Computed values

underdense amorphous InGaZnO4 of density 4.75 g/cm³, O atom (neighbours Ga at 1.86 Å (which has 4 O), Ga at 1.86 Å (4 O), Zn at 2.03 Å (4 O)), quenched sample no. 3, free of defects by HSE06 ΔSCF on r2SCAN geometries (remark: not checked against measurements; a learned potential made the glass) => ΔBE(O 1s) relative to the O mean in the defect-free film 0.20 eV